Compound	Symmetry	System	Method	Remark	Result
aqueous conversion of [NbO(HPO4)(OH)2(H2O)]⁻ (distorted octahedral, singlet, ligand bound by 2 phosphoryl O, protonated at phosphoryl O) to [NbO(H2PO4)(OH)3(H2O)]⁻ (octahedral, singlet, ligand bound by 1 phosphoryl O, protonated at phosphoryl O ×2)	-	balanced by liquid water; ligand, in any protonation state: phosphate	ωB97M-V/SMD//B3LYP-D4 with no outer waters	not checked against measurements	ΔG°(25 °C) 19.5 kJ mol⁻¹
copper	Fm$\bar{3}$m, cubic	F_Cu–P_Cu defect pair, cell with 108 lattice sites, actual separation 3.22 Å, nominal site separation 3.57 Å, 4 mutual host neighbours	DFT (r2SCAN)	-	minimum P-Cu distance 2.52 Å; distance of the phosphorus atom from its nominal lattice position 0.01 Å
the bcc Mo(110) / about 4 Å of melt-quenched MoO2 / bcc Mo(110) junction	-	the lowest in energy of 3 small samples, listed from the bottom up, close-packed rows parallel	DFT (r2SCAN)	this method missed its lab check; a learned potential made the glass; the film has reacted with the leads; it has moments that may be an artifact	W$_{sep}$,rigid at the weakest cut 2.62 J m-2; relaxed W$_{sep}$, weakest rigid-cut plane 0.59 J m-2; unrelaxed work of separation of the lower Mo/MoO$_2$ interface 4.72 J m-2; W$_{sep}$ (rigid), MoO$_2$ to upper Mo 8.46 J m-2
titanium monoaluminide	P4/mmm, tetragonal	randomly located oxygen interstitial defects (O_i), N$_{defects}$/N$_{sites}$ = 2.9/100	DFT-PBEsol	-	typical O–O nearest-neighbor distance 4.78 Å; typical d$_{NN}$(O→Al) 1.84 Å; typical d$_{NN}$(O→Ti) 2.05 Å; typical Al–Al nearest-neighbor distance 2.78 Å; typical d$_{NN}$(Al→Ti) 2.81 Å; typical Ti–Ti nearest-neighbor distance 2.78 Å
bilayer of α-In2Se3 (fourfold side up) on α-In2Se3 (fourfold side down) midway between AbBcA BaCcB and AbBcA CbAaC stacking	-	atomic planes listed from the bottom, A/B/C for anions and a/b/c for cations	rev-vdW-DF2 in Quantum ESPRESSO on VASP's geometries	not checked against measurements; a layer's own planes slip at some shifts, so it may keep its form only by symmetry; sensitive to the choice of valence shells	total energy relative to the AbBcA BaCcB stacking 20.96 meV per unit cell
reaction AsO$_2$Br(g) + e⁻ → AsOBr⁻(g) + O(g)	-	-	PBE0-D3(BJ)//ωB97X-D3(BJ)	not checked against measurements	thermochemical threshold E$_{th}$(0 K) 0.92 eV
amorphous HfO2 with 6.7 OH per nm²	-	reaction Hf(NMe2)4 → HfC8H24N4(H)* (in which the surface's O-H bond parts, with what it took from the surface in brackets; Hf(NMe2)4 = tetrakis(dimethylamido)hafnium) at a full inhibitor layer of 2,2,6,6-tetramethyl-3,5-heptanedione (enol) (bound by Hthd + OH* → C11H19O2* + H2O; 1.7 per nm²), 1.19 nm² cell, gas at 10 Pa	transition-state theory on rev-vdW-DF2//r²SCAN+rVV10	not checked against measurements; one patch of a glass that a learned potential made; with estimated vibrations	Arrhenius activation energy of the reaction from the adsorbed state at 250 °C 1.73 eV; log10 k$_{fwd}$ (k$_{fwd}$ in s⁻¹, adsorbed reactant) at 250 °C -6.6; log10 of the rate constant of the reverse reaction in s⁻¹ at 250 °C 1.8; log10(forward TOF / s⁻¹) at 250 °C, without the back reaction -17.3
the gas-phase dissociative electron attachment e⁻ + ZnMe(dmp) → Zn(dmp) + CH3⁻	-	dmp: 3-dimethylaminopropyl	PBE0-D3(BJ)//ωB97X-D3(BJ)	not checked against measurements	thermochemical threshold E$_{th}$(0 K) 3.15 eV
Cu(hfac)2 adsorbed on Al-terminated θ-CuAl2(001) precovered with 1.1 hfac per nm²	-	1.83 nm² cell, hfac: hexafluoroacetylacetonate	rev-vdW-DF2	the surface itself rearranges; the layer rearranges into a higher form than its reference, and a lower one may exist	ΔΦ$_{ads}$ 0.35 eV; highest adsorbate normal-mode frequency (harmonic approximation) 3122 1/cm
H-capped Si(111) (one H per first-layer Si) functionalized with 5.2 Br per nm² by displacement of H	-	recoil ejection of Br from the surface, momentum imparted along the outward normal to the topmost atom, Br, held to the surface by 1 Br-Si bond, 1.15 nm² surface cell at 0 K	r²SCAN+rVV10 on r²SCAN geometries	the same calculation in r2SCAN missed its lab check on differences between elements' cohesive energies	energy required to fully detach neutral Br without re-optimisation of any atomic positions 3.71 eV
gaseous Cu(NH2)⁻	-	doublet, anion of: amidocopper	ωB97X-D3(BJ)	-	Hirshfeld charge of the copper atom -0.47 e; Hirshfeld charge on the NH2 ligand -0.53 e; integrated spin density on the Cu atom (Hirshfeld partitioning) 0.91; Hirshfeld spin on NH2 0.09
amorphous In-Ga mixed oxide with a molar In-to-Ga ratio of 3:1	-	O atom (bonded to 2 In and 1 Ga; to 3 In and 1 Ga without the defect; 3.85 Å from the defect) at interstitial H (charge +1; as a hydroxyl; nearest metals In at 2.5 Å, In at 2.7 Å, In at 2.7 Å, In at 2.9 Å and In at 3.0 Å)	LAK on r²SCAN geometries	such values missed their lab check; a learned potential made the glass; includes a lasting rearrangement of the glass	C_Q(¹⁷O) 4.92 MHz
alpha-quartz silicon dioxide	P3$_2$21, trigonal	Si interstitial, charge +3, spin 1/2, about C1 symmetry, nucleus: O with 3 Si at 1.72 to 1.78 Å, 1.78 Å from the atom with the most spin	PBEsol on HSE06 geometries	this charge is never the stable one	isotropic hyperfine parameter a for ¹⁷O -59.8 MHz; uniaxial hyperfine constant b of the oxygen-17 nucleus (A∥ = a + 2b) -7.89 MHz; e²qQ/h for ¹⁷O 5.71 MHz; N↑ − N↓ in the atom's Voronoi cell 0.055 electrons
splitting of chemisorbed AlF$_3$ into adsorbed AlF$_2$ and a fluorine adatom on Al-terminated RuAl(100)	-	-	harmonic transition-state theory on optB88-vdW//rev-vdW-DF2	the same calculation in rev-vdW-DF2 missed its lab check on barriers	base-10 logarithm of the forward reaction rate constant in s⁻¹ at 200 °C 2.4; base-10 logarithm of the forward reaction rate constant in s⁻¹ at 300 °C 4.3; base-10 logarithm of the forward reaction rate constant in s⁻¹ at 400 °C 5.7; log10(k$_{rev}$/s⁻¹) at 300 °C, per site at unit coverages 8.5; log10 of the reaction probability per incident gas molecule at 300 °C 0.0
gaseous SnF3(OH)	-	name: trifluoro(hydroxo)tin	ωB97M-V without VV10//ωB97X-D3(BJ)	-	net dipole moment 2.26 D
atomic selenium (one atom) on a freestanding monolayer h-BN nanosheet with a single B-site vacancy	-	-	transition-state theory on rev-vdW-DF2 on r²SCAN+rVV10 geometries	not checked against measurements; only between two bound sites, not for getting free; leaving the opening costs more; rough, by a factor of ten or more; no tunnelling	log10 of the hopping rate in 1/s over the barrier through the sheet, from the landing position at 25 °C -44.3; log10 of the hopping rate in 1/s over the barrier through the sheet, from the landing position at 400 °C -12.6
amorphous InGaZnO_x (In/Ga/Zn molar ratio 2/2/1)	-	O atom (bonded to 2 In and 2 Zn; 2.77 Å from the defect) at interstitial H (charge +1; as a hydroxyl; nearest metals Zn at 2.5 Å, Zn at 2.7 Å, Ga at 2.8 Å, In at 2.8 Å and In at 2.9 Å)	DFT (r2SCAN)	such values missed their lab check; a learned potential made the glass	C_Q(¹⁷O) 2.12 MHz; asymmetry parameter η of the electric field gradient tensor 0.79
gas-phase reaction MoOF4 + Si(OH)(NH2)3 → MoO(OSi(NH2)3)F3 + HF	-	second reactant: a molecular model of a silanol on nitride; surface modeled: silicon nitride	ωB97X-V	the new group bends back onto the metal, which a surface may not allow	length of the new molybdenum–oxygen bond in the first reaction product 1.87 Å; Mayer bond order (MBO) of the newly formed Mo–O bond in the first product 0.99; Hirshfeld partial charge on the Mo atom of the first product 1.03 e
Rh(CH2CHCH)(CO)2 adsorbed on Al/Rh-terminated RhAl(110)	-	-	rev-vdW-DF2	-	net charge of the adsorbed species by Bader analysis -1.04 e; work function change upon adsorption at one adsorbate per 1.01 nm² -0.05 eV; highest adsorbate normal-mode frequency (harmonic approximation) 3098 1/cm
isolated Ru adatom at a close-packed step edge of Ir(100)	-	-	DFT-PBEsol	the same calculation in r2SCAN+rVV10 missed its lab check on metal adatoms; functionals disagree on its spin	E$_{ads}$(step foot) relative to the gas-phase atom (negative = exothermic) -7.328 eV
zinc-blende GaAs	F-43m	C on As's site, in its lowest form at each charge	DD-r²SCAN	-	principal value of the isotropic elastic dipole tensor, P, for q = -1 and E$_F$ = E$_{VBM}$ (positive = expansive) -12.7 eV
titanium mononitride	Fm$\bar{3}$m, cubic	Ni incorporated on the Ti sublattice, rich limits from the elemental reference phases or the onset of spontaneous vacancy formation, neglecting secondary compound phases	RPBE on r²SCAN geometries	not checked against measurements; may not be converged with the cell's size	defect formation energy of dissolved Ni, Ti-rich chemical potentials, bulk Ni reference 3.42 eV; defect formation energy of dissolved Ni, N-rich chemical potentials, bulk Ni reference 1.66 eV
low-density amorphous structure of InGaZnO$_4$ at 4.75 grams per cubic centimetre	-	O atom (neighbours Zn at 1.85 Å (which has 3 O), Ga at 1.90 Å (4 O), In at 2.12 Å (3 O); 2.68 Å from the defect) at an O vacancy (charge 0; the missing O was bonded to 2 In and 1 Zn; nearest metals In at 2.1 Å, In at 2.2 Å, Zn at 2.5 Å, Zn at 2.8 Å and Zn at 3.6 Å), spectral broadening 1 eV, measured ZnO peak used as the energy calibration standard	r²SCAN with half a core hole	not checked against measurements; a learned potential made the glass	O K-edge XAS peak cross-section (1st of 3 peaks) 1.19 Mb; σ$_{peak}$ (O K-edge, 2nd of 3 peaks) 0.54 Mb; O K-edge XANES peak cross-section (peak 3 of 3) 0.51 Mb
gas-phase abstraction Ru(chd)(CO)3 + NH2 → Ru(cyclo[CH2CHCHCHCHCH])(CO)3 + NH3	-	chd: 1,3-cyclohexadiene	transition-state theory with Eckart tunneling on ωB97M-V//ωB97X-D3(BJ)	not checked against measurements	log10(k$_∞$/k$_{coll}$) at 100 °C -6.0; log10(k$_∞$/k$_{coll}$) at 200 °C -5.6; log10(k$_∞$/k$_{coll}$) at 300 °C -5.3; log10(k$_∞$/k$_{coll}$) at 400 °C -5.1
gaseous BHCl⁻	-	anion of: chlorohydridoboron	ωB97M-V//ωB97X-D3(BJ)	-	ground-state multiplicity 1
clean ruthenium (0001) surface	-	bis(ethylcyclopentadienyl)ruthenium adsorbed on a full inhibitor layer of CF3COOH (bound by CF3COOH → C2O2F3* + ½ H2; 6.3 per nm²), less one molecule per cell,, cell footprint 1.57 nm²	transition-state theory on rev-vdW-DF2//r²SCAN+rVV10	not checked against measurements; the inhibitors move aside, over an unknown barrier; with estimated vibrations	Arrhenius desorption activation energy of the intact molecule at 250 °C 0.73 eV; 150 °C rate constant for desorption as the intact molecule, as log10(k/s⁻¹) 9.5; 250 °C rate constant for desorption as the intact molecule, as log10(k/s⁻¹) 11.2; 350 °C rate constant for desorption as the intact molecule, as log10(k/s⁻¹) 12.3
β-Si$_3$N$_4$(0001) surface terminated with 6.0 OH nm⁻² and 6.0 NH nm⁻²	-	reaction N-H* + hexyne → N-(hexyne·H)* (hexyne = 3-hexyne), cell footprint 1.50 nm²	r²SCAN+rVV10	this method missed its lab check on barriers; a higher saddle may lie on the way; an unconfirmed saddle; the slab has a lower form	barrier height measured from the adsorbed state 3.85 eV; TS energy relative to separated reactants 3.20 eV
gas-phase dissociative ionization e⁻ + TaCl4(NEtMe) → TaCl4 + NEtMe⁺ (rearranged) + 2 e⁻	-	-	ωB97M-V//ωB97X-D3(BJ)	not checked against measurements	thermochemical threshold E$_{th}$(0 K) 8.36 eV
free-standing α-Al$_2$O$_3$(0001) thin film (corundum, R$\bar{3}$c, 8 cation layers)	-	reference cell for hkl: 4.8 × 4.8 × 13.0 Å, adsorbate loading per face: 1 NH$_3$ per 20 Å²	one-shot HSE06 on r²SCAN+rVV10 orbitals and geometries	not checked against measurements; sensitive to the arrangement of H; the k-mesh can miss a band edge	EA (bulk band edge, mean of both faces) -4.47 eV
KNbO$_3$ in its perovskite form	-	coherently strained (001) film, biaxial ε$_∥$ = -3%, P4mm symmetry	DD-PBE0 on r²SCAN+rVV10 geometries	not checked against measurements	theoretical energy band gap 3.3 eV
amorphous InGaZnO_x (In/Ga/Zn molar ratio 1/3/6)	-	O atom (bonded to 2 In and 1 Ga; 3.61 Å from the defect) at interstitial H (charge -1; as a hydroxyl; nearest metals Zn at 2.5 Å, Zn at 2.6 Å, In at 2.7 Å, Ga at 3.0 Å and Zn at 3.0 Å)	DFT (r2SCAN)	not checked against measurements; a learned potential made the glass; it may ionize in a larger cell; metals trap two of the electrons, and in HSE06 such forms are almost never as stable as charge +1; includes a lasting rearrangement of the glass; without the cell's charged background, about 0.2 eV higher per unit of positive charge; with the core hole its sign may differ	O 1s binding energy shift in the initial-state approximation, relative to the O mean in the pristine film 0.33 eV; initial-state O 1s core-level binding energy shift relative to the same atom in the defect-free structure -0.04 eV
boron nitride	F$\bar{4}$3m, cubic	Ge substituting for B at an intrinsic stacking fault (ISF) on (111), q = +1	PBEsol on r²SCAN geometries	not checked against measurements	dopant segregation energy at the site closest to the fault plane, taken from the side of the polar fault with the lower dopant energy, negative values meaning segregation is favored -0.230 eV